Calculated properties

PBE0-D3(BJ)/SMD//B3LYP-D4 gives the aqueous cleavage of the Si-N bond of SiCl(OH)2-NHSiH3 (a cluster model of nitride with leftover Cl) by H2F3⁻ (associative attack at 1 molar etchant, with 3 more water molecules included explicitly) (remark: this method missed its lab check; ωB97M-V's Si-N barriers are far below those from measured etch rates) a ΔG‡(25 °C, largest rise from reactants or any earlier minimum) of 37.8 kJ mol⁻¹ and a lg(k/s⁻¹) per bond from Eyring theory at 25 °C and c(etchant) = 1 mol/L of 6.2. ωB97M-V/SMD//B3LYP-D4 gives the oxidation of the Si–H bond in SiH2(OH)-H by HO2⁻ in water (stepwise oxidative pathway, 1 M etchant, 3 added explicit waters) (remark: this method missed its lab check) a ΔG‡(25 °C, largest rise from reactants or any earlier minimum) of 63.5 kJ mol⁻¹, a lg(k/s⁻¹) per bond from Eyring theory at 25 °C and c(etchant) = 1 mol/L of 1.7 and a log_10 of the per-bond second-order Eyring rate constant (M⁻¹ s⁻¹) at 25 °C in the dilute limit of 3.0. LC-ωPBE-D3(BJ)/SMD//B3LYP-D4 predicts that attack by H2O2, with retention of its O–O bond, that ruptures the Y–O bond of an YCl2(H2O)-OY(OH)2(H2O) cluster representing Y2O3 in aqueous medium (3 additional explicit H₂O, etchant at 1 mol L⁻¹, path starting with binding of the new group at the metal center) (remark: this method missed its lab check; the metal has fewer neighbors than in many solids, so may react far more easily than its film; the metal may hold too few waters; ωB97M-V's barriers on metals are below measured ones; forms with a further bridge, which can be much lower, were left out) has a ΔG‡(25 °C, largest rise from reactants or any earlier minimum) of 42.8 kJ mol⁻¹ and a lg(k/s⁻¹) per bond from Eyring theory at 25 °C and c(etchant) = 1 mol/L of 5.3. r2SCAN-D4/SMD//B3LYP-D4 gives the aqueous cleavage of the Si-O bond of Si(OH)3-OB(OH)3⁻ (a cluster model of borosilicate glass) by F⁻ with NH4⁺ (3 additional explicit water molecules, 1 M preassociated etchant, associative pathway) (remark: this method missed its lab check) a ΔG‡(25 °C, largest rise from reactants or any earlier minimum) of 46.6 kJ mol⁻¹ and a decadic logarithm of the Eyring–Polanyi rate per bond in s⁻¹ at 25 °C with the pre-formed etchant complex at 1 mol dm⁻³ of 4.6. PBE0-D3(BJ)/SMD//B3LYP-D4 gives the aqueous cleavage of the Si-Ge bond of SiH2(GeH3)-GeH3 (a cluster model of SiGe) by F⁻ (no further explicit waters, etchant at 1 mol/L, associative path) (remark: this method missed its lab check; rough, as its top isn't a saddle; with so few waters the barrier may be far off; ωB97M-V's barriers for Ge and SiGe are far above those from measured etch rates) a ΔG‡(25 °C, largest rise from reactants or any earlier minimum) of 35.7 kJ mol⁻¹ and a lg(k/s⁻¹) per bond from Eyring theory at 25 °C and c(etchant) = 1 mol/L of 6.5. PBE0-D3(BJ)/SMD//B3LYP-D4 predicts that Si-Ge bond oxidation in an aqueous medium with H2O2 as the oxidizing agent (SiGe represented by a Si(OH)F2-GeH3 cluster) (stepwise oxidative pathway, 1 M etchant, 3 added explicit waters) (remark: this method missed its lab check; ωB97M-V's barriers for Ge and SiGe are far above those from measured etch rates) has a ΔG‡(25 °C, largest rise from reactants or any earlier minimum) of 54.4 kJ mol⁻¹ and a lg(k/s⁻¹) per bond from Eyring theory at 25 °C and c(etchant) = 1 mol/L of 3.3. ωB97M-V/C-PCM//B3LYP-D4 predicts that oxidative attack by H2O2 on the Si–H bond of SiH2(OH)-H in water (stepwise oxidative pathway, 1 M etchant, 3 added explicit waters) (remark: this method missed its lab check) has a ΔG‡(25 °C, largest rise from reactants or any earlier minimum) of 113.2 kJ mol⁻¹ and a lg(k/s⁻¹) per bond from Eyring theory at 25 °C and c(etchant) = 1 mol/L of -7.0. PBE0-D3(BJ)/SMD//B3LYP-D4 gives the aqueous cleavage of the Ge-N bond of GeF3-NHGe(OH)3 (a cluster model of the oxidised surface of a nitride of Ge) by H2O2 (keeping its O-O bond) (3 further explicit waters, etchant at 1 mol/L, associative path) (remark: this method missed its lab check; rough, as its top isn't a saddle) a largest free energy barrier at 25 °C measured from the reactants or any preceding on- or off-pathway minimum of 51.9 kJ mol⁻¹ and a lg(k/s⁻¹) per bond from Eyring theory at 25 °C and c(etchant) = 1 mol/L of 3.7. ωB97M-V/SMD//B3LYP-D4 gives W–O bond cleavage in WO2(OH)-OWO2OH (a cluster model of WO3) by HF in aqueous solution (4 additional explicit H₂O, etchant at 1 mol L⁻¹, path starting with binding of the new group at the metal center) (remark: this method missed its lab check; the metal has fewer neighbors than in many solids, so may react far more easily than its film; the metal may hold too few waters; ωB97M-V's barriers on metals are below measured ones; forms with a further bridge, which can be much lower, were left out) a ΔG‡(25 °C, largest rise from reactants or any earlier minimum) of 56.6 kJ mol⁻¹ and a lg(k/s⁻¹) per bond from Eyring theory at 25 °C and c(etchant) = 1 mol/L of 2.9. r2SCAN-D4/SMD//B3LYP-D4 gives the wet-etch step in which aqueous HF2⁻ breaks the SiH-Si dimer backbond of the H-capped Si9 cage cut from Si(100) (associative attack at 1 molar etchant, with 3 more water molecules included explicitly) (remark: this method missed its lab check) a ΔG‡(25 °C, largest rise from reactants or any earlier minimum) of 106.9 kJ mol⁻¹ and a lg(k/s⁻¹) per bond from Eyring theory at 25 °C and c(etchant) = 1 mol/L of -5.9. PBE0-D3(BJ)/SMD//B3LYP-D4 predicts that the aqueous etch step in which H2O, aided by the H2PO4⁻ ion, breaks the Si-O bond of the SiO2 model cluster Si(OSiH3)3-OH (associative attack at 1 molar etchant, with 3 more water molecules included explicitly) (remark: this method missed its lab check) has a ΔG‡(25 °C, largest rise from reactants or any earlier minimum) of 58.4 kJ mol⁻¹ and a lg(k/s⁻¹) per bond from Eyring theory at 25 °C and c(etchant) = 1 mol/L of 2.6. PBE0-D3(BJ)/SMD//B3LYP-D4 gives the aqueous cleavage of the Ge-Ge bond of Ge(OH)-Ge at a corner of a ten-atom cage cut from germanium and capped with H, as on a (111) face (a cluster model of germanium) by F⁻ (direct reaction in 1 M etchant without forming an adduct, 3 extra explicit solvent waters) (remark: this method missed its lab check; ωB97M-V's barriers for Ge and SiGe are far above those from measured etch rates) a ΔG‡(25 °C, largest rise from reactants or any earlier minimum) of 140.4 kJ mol⁻¹ and a lg(k/s⁻¹) per bond from Eyring theory at 25 °C and c(etchant) = 1 mol/L of -11.8. r2SCAN-D4/SMD//B3LYP-D4 gives the aqueous oxidation of the Si-Si bond of SiF2-Si on an edge of a ten-atom cage cut from silicon and capped with H, as on a (100) face (a cluster model of silicon) by ClO⁻ (3 further explicit waters, etchant at 1 mol/L, an alternative to the lowest path found, multistep oxidation) (remark: this method missed its lab check; rough, as a constrained structure stands in for a saddle; only the oxidant's O transfer was searched, and its Cl transfer may be much faster) a ΔG‡(25 °C, largest rise from reactants or any earlier minimum) of 38.4 kJ mol⁻¹. ωB97M-V/C-PCM//B3LYP-D4 gives the aqueous-phase attack of the HF2⁻ ion that cleaves the Si–N bond of SiF3-NHSiH3 (a cluster representing silicon nitride) (1 additional explicit water molecule(s), 1 M etchant, competing associative route other than the lowest path found) (remark: this method missed its lab check; rough, as a constrained structure stands in for a saddle; the vibrations don't confirm a saddle; with so few waters the barrier may be far off; ωB97M-V's Si-N barriers are far below those from measured etch rates) a ΔG‡(25 °C, largest rise from reactants or any earlier minimum) of 37.3 kJ mol⁻¹. r2SCAN-D4/SMD//B3LYP-D4 predicts that the aqueous oxidation of the Si-Si bond of SiH(OH)2-SiH3 (a cluster model of silicon) by ClO⁻ (3 further explicit waters, etchant at 1 mol/L, an alternative to the lowest path found, one-step oxidation) (remark: this method missed its lab check; rough, as a constrained structure stands in for a saddle; only the oxidant's O transfer was searched, and its Cl transfer may be much faster) has a ΔG‡(25 °C, largest rise from reactants or any earlier minimum) of 37.0 kJ mol⁻¹. ωB97M-V/SMD//B3LYP-D4 predicts that H2F3⁻-mediated Si–N bond scission in the SiCN model cluster Si(CH3)3-NHSiH3 in water (direct reaction in 1 M etchant without forming an adduct, 3 extra explicit solvent waters) (remark: this method missed its lab check; ωB97M-V's Si-N barriers are far below those from measured etch rates) has a ΔG‡(25 °C, largest rise from reactants or any earlier minimum) of 52.2 kJ mol⁻¹, a lg(k/s⁻¹) per bond from Eyring theory at 25 °C and c(etchant) = 1 mol/L of 3.7 and a log_10 of the per-bond second-order Eyring rate constant (M⁻¹ s⁻¹) at 25 °C in the dilute limit of 3.7. LC-ωPBE-D3(BJ)/SMD//B3LYP-D4 predicts that the aqueous oxidation of the Si-Si bond of Si(OH)3-Si(OH)3 (a cluster model of silicon) by H2O2 (3 further explicit waters, etchant at 1 mol/L, multistep oxidation) (remark: this method missed its lab check) has a ΔG‡(25 °C, largest rise from reactants or any earlier minimum) of 108.6 kJ mol⁻¹ and a lg(k/s⁻¹) per bond from Eyring theory at 25 °C and c(etchant) = 1 mol/L of -6.2. PBE0-D3(BJ)/SMD//B3LYP-D4 predicts that the H3PO4-induced splitting of the Si–N bond in a water-solvated silicon nitride cluster (Si(NH2)3-NH2) (associative attack at 1 molar etchant, with 6 more water molecules included explicitly) (remark: this method missed its lab check; ωB97M-V's Si-N barriers are far below those from measured etch rates) has a ΔG‡(25 °C, largest rise from reactants or any earlier minimum) of 46.9 kJ mol⁻¹ and a lg(k/s⁻¹) per bond from Eyring theory at 25 °C and c(etchant) = 1 mol/L of 4.6. PBE0-D3(BJ)/SMD//B3LYP-D4 gives HF2⁻-mediated Si–O bond scission in the SiO2 model cluster Si(OH)2F-OSiH3 in water (associative attack at 1 molar etchant, with 4 more water molecules included explicitly) (remark: this method missed its lab check) a ΔG‡(25 °C, largest rise from reactants or any earlier minimum) of 35.3 kJ mol⁻¹ and a lg(k/s⁻¹) per bond from Eyring theory at 25 °C and c(etchant) = 1 mol/L of 6.6. r2SCAN-D4/SMD//B3LYP-D4 predicts that Si–C bond cleavage by aqueous HF2⁻ in the low-k organosilicate cluster model Si(OH)3-CH3 (6 additional explicit H₂O, etchant at 1 mol L⁻¹, alternative pathway (associative) rather than the lowest found) (remark: this method missed its lab check) has a ΔG‡(25 °C, largest rise from reactants or any earlier minimum) of 143.6 kJ mol⁻¹. LC-ωPBE-D3(BJ)/SMD//B3LYP-D4 gives the aqueous cleavage of the In-N bond of InF2(H2O)-NHIn(OH)2(H2O) (a cluster model of InN) by HF (3 further explicit waters, etchant at 1 mol/L, a path on which the metal first binds the new group) (remark: this method missed its lab check; the metal has fewer neighbors than in many solids, so may react far more easily than its film; the metal may hold too few waters; ωB97M-V's barriers on metals are below measured ones; forms with a further bridge, which can be much lower, were left out) a ΔG‡(25 °C, largest rise from reactants or any earlier minimum) of 78.1 kJ mol⁻¹ and a lg(k/s⁻¹) per bond from Eyring theory at 25 °C and c(etchant) = 1 mol/L of -0.9. ωB97M-V/C-PCM//B3LYP-D4 gives F⁻-induced Ti–O bond scission in the TiO2 model cluster Ti(OH)3-OTi(OH)3 in water (1 further explicit water, etchant at 1 mol/L, an alternative to the lowest path found, a path on which the metal first binds the new group) (remark: this method missed its lab check; the metal has fewer neighbors than in many solids, so may react far more easily than its film; the metal may hold too few waters; with so few waters the barrier may be far off; ωB97M-V's barriers on metals are below measured ones; forms with a further bridge, which can be much lower, were left out) a ΔG‡(25 °C, largest rise from reactants or any earlier minimum) of 66.3 kJ mol⁻¹. ωB97M-V/C-PCM//B3LYP-D4 gives Si-Ge bond oxidation in an aqueous medium with H2O2 as the oxidizing agent (SiGe represented by a Si(GeH3)(OH)2-GeH3 cluster) (with 2 extra explicit solvent waters and 1 molar etchant, an alternative (concerted oxidation) to the lowest-lying pathway found) (remark: this method missed its lab check; ωB97M-V's barriers for Ge and SiGe are far above those from measured etch rates) a ΔG‡(25 °C, largest rise from reactants or any earlier minimum) of 111.2 kJ mol⁻¹. LC-ωPBE-D3(BJ)/SMD//B3LYP-D4 gives SiH3-SiH3 as a silicon cluster model, Si-Si bond oxidized by HO2⁻(aq) (explicit solvation by 6 extra H2O, etchant conc. 1 M, nonconcerted oxidation, alternate mechanism to the lowest found) (remark: this method missed its lab check) a ΔG‡(25 °C, largest rise from reactants or any earlier minimum) of 100.4 kJ mol⁻¹. ωB97M-V/C-PCM//B3LYP-D4 gives F⁻-induced In–N bond scission in the InN model cluster In(OH)F(H2O)-NHIn(OH)2(H2O) in water (3 additional explicit H₂O, etchant at 1 mol L⁻¹, path starting with binding of the new group at the metal center) (remark: this method missed its lab check; the metal has fewer neighbors than in many solids, so may react far more easily than its film; the metal may hold too few waters; ωB97M-V's barriers on metals are below measured ones; forms with a further bridge, which can be much lower, were left out) a ΔG‡(25 °C, largest rise from reactants or any earlier minimum) of 77.1 kJ mol⁻¹ and a lg(k/s⁻¹) per bond from Eyring theory at 25 °C and c(etchant) = 1 mol/L of -0.7. ωB97M-V/SMD//B3LYP-D4 gives aqueous PAA/HF oxidation of the edge SiH2-Si bond on an H-terminated Si10 cage representing Si(100) (3 additional explicit solvent waters, etchant standard state 1 mol/L, etchant pieces together from the start, non-lowest alternative, single-step oxidation) (remark: this method missed its lab check) a ΔG‡(25 °C, largest rise from reactants or any earlier minimum) of 121.1 kJ mol⁻¹. LC-ωPBE-D3(BJ)/SMD//B3LYP-D4 gives F⁻-induced Si–O bond scission in the SiO2 model cluster Si(OSiH3)(OH)2-OSiH3 in water (associative attack at 1 molar etchant, with 6 more water molecules included explicitly) (remark: this method missed its lab check) a ΔG‡(25 °C, largest rise from reactants or any earlier minimum) of 68.0 kJ mol⁻¹ and a lg(k/s⁻¹) per bond from Eyring theory at 25 °C and c(etchant) = 1 mol/L of 0.9. DLPNO-CCSD(T)/CBS//B3LYP-D4 plus ωB97M-V/SMD solvation predicts that the wet hydrolysis step breaking the Si–C bond of SiF3–C2H5, a low-k film cluster model with or without prior plasma exposure (pure water, 3 explicit water molecules added, associative alternative to the lowest pathway identified) (remark: this method missed its lab check) has a ΔG‡(25 °C, largest rise from reactants or any earlier minimum) of 161.8 kJ mol⁻¹. PBE0-D3(BJ)/SMD//B3LYP-D4 gives the wet-etch reaction in which aqueous NH2O⁻ breaks the Ge-Ge bond of germanium modeled as a Ge(OH)3-GeH3 cluster (associative attack at 1 molar etchant, with 3 more water molecules included explicitly) (remark: this method missed its lab check; ωB97M-V's barriers for Ge and SiGe are far above those from measured etch rates) a ΔG‡(25 °C, largest rise from reactants or any earlier minimum) of 85.3 kJ mol⁻¹ and a lg(k/s⁻¹) per bond from Eyring theory at 25 °C and c(etchant) = 1 mol/L of -2.2. r2SCAN-D4/SMD//B3LYP-D4 predicts that aqueous HF-assisted H2O2 oxidation of the Si-H bond of SiH(GeH3)2-H, a cluster model for SiGe (3 additional explicit solvent waters, etchant standard state 1 mol/L, etchant pieces together from the start, non-lowest alternative, single-step oxidation) (remark: this method missed its lab check) has a ΔG‡(25 °C, largest rise from reactants or any earlier minimum) of 114.3 kJ mol⁻¹. r2SCAN-D4/SMD//B3LYP-D4 gives Cl⁻-induced Ta–O bond scission in the Ta2O5 model cluster TaO(OH)2-OTaO(OH)2 in water (3 additional explicit waters, etchant concentration 1 mol L⁻¹, via initial coordination of the entering ligand to the metal, not the lowest route located) (remark: this method missed its lab check; the metal has fewer neighbors than in many solids, so may react far more easily than its film; the metal may hold too few waters; ωB97M-V's barriers on metals are below measured ones; forms with a further bridge, which can be much lower, were left out) a ΔG‡(25 °C, largest rise from reactants or any earlier minimum) of 65.0 kJ mol⁻¹. PBE0-D3(BJ)/SMD//B3LYP-D4 gives oxidation of Si(SiH3)2(OH)-H at its Si-H bond by H2O2 with added NH3 in aqueous solution (cluster model of Si) (3 additional explicit water molecules, 1 M preassociated etchant, stepwise oxidation) (remark: this method missed its lab check) a ΔG‡(25 °C, largest rise from reactants or any earlier minimum) of 81.3 kJ mol⁻¹ and a decadic logarithm of the Eyring–Polanyi rate per bond in s⁻¹ at 25 °C with the pre-formed etchant complex at 1 mol dm⁻³ of -1.4.